First-principles data

| Formula | Space group | Case | Functional | Remark | Computed band gap in the photodiode [eV] |
|---|---|---|---|---|---|
| skutterudite Sn3Ir2Te3 | R-3 | - | HSE06, with r²SCAN's spin-orbit correction | - | 1.10 |
| TlBiP2Se6 | P21/c | wavelength: 355, thickness: 2000, diameter: 50, bias: 3, gap: HSE06, bands: semilocal | HSE06, with r²SCAN's spin-orbit correction | - | 1.44 |
| Na3BiO4 | P2/c | - | HSE06, with r²SCAN's spin-orbit correction | - | 2.61 |
| OsSbSe | P21/c | wavelength: 620, thickness: 2500, diameter: 30, bias: 5, gap: HSE06, bands: semilocal | HSE06, with r²SCAN's spin-orbit correction | - | 1.69 |
| monoclinic Tl₂CeSe₃ | P2₁/m | - | HSE06, with r²SCAN's spin-orbit correction | - | 0.93 |
| tetragonal MgIn₂SnN₄ | I-42m | - | HSE06, with r²SCAN's spin-orbit correction | - | 1.31 |
| tetragonal Cu₂InGaTe₄ | I-4 | - | HSE06, with r²SCAN's spin-orbit correction | - | 0.97 |
| cubic GeSi₇ | P-43m | - | HSE06, with r²SCAN's spin-orbit correction | - | 0.93 |
| Ca2CdSb2 | Pnma | - | HSE06, with r²SCAN's spin-orbit correction | - | 0.45 |
| tetragonal MgZn₄Te₅ | I-4 | wavelength: 213, thickness: 1200, diameter: 40, bias: 3, gap: HSE06, bands: semilocal | HSE06, with r²SCAN's spin-orbit correction | - | 2.15 |
| xenotime erbium orthophosphate | - | - | HSE06, without spin-orbit coupling | 4f levels left out | 8.09 |
| orthorhombic YScO₃ (yttrium scandate) | Ibca | - | HSE06, with r²SCAN's spin-orbit correction | - | 5.61 |
| chalcopyrite-type CuPN₂ | - | - | HSE06, without spin-orbit coupling | - | 3.27 |
| orthorhombic magnesium silicon nitride | - | wavelength: 248, thickness: 2000, diameter: 80, bias: 5, gap: HSE06, bands: semilocal, hole mobility: 5 | HSE06, without spin-orbit coupling | with an input set by hand | 5.53 |
| K4MgMo3O12 | P-1 | - | HSE06, with r²SCAN's spin-orbit correction | - | 5.87 |
| h-gallium(II) telluride | - | - | HSE06, with r²SCAN's spin-orbit correction | - | 0.80 |
| monoclinic SiSe (silicon monoselenide) | P2₁/c | wavelength: 800, thickness: 600, diameter: 5, bias: 1.2, gap: HSE06, bands: hse06 | HSE06, with r²SCAN's spin-orbit correction | - | 1.02 |
| rhombohedral CuScS₂ | R-3m | - | HSE06, without spin-orbit coupling | - | 2.40 |
| orthorhombic Ca₂SnO₄ (calcium orthostannate) | Pbam | wavelength: 193, thickness: 2000, diameter: 50, bias: 3, gap: HSE06, bands: semilocal, shift: 1.24 | HSE06, with r²SCAN's spin-orbit correction and a shift set by hand | with an input set by hand | 5.74 |
| monoclinic Na₅BiO₅ | C2/m | - | HSE06, with r²SCAN's spin-orbit correction | - | 2.48 |
| BiCuTe2 | Pnma | - | HSE06, with r²SCAN's spin-orbit correction | - | 0.49 |
| rhombohedral Ge₃Ir₂Te₃ | R-3 | - | HSE06, with r²SCAN's spin-orbit correction | - | 1.24 |
| cubic Sc₄C₃ | I-43d | - | HSE06, without spin-orbit coupling | - | 0.97 |
| xenotime-type scandium arsenate | - | - | HSE06, with r²SCAN's spin-orbit correction | - | 6.00 |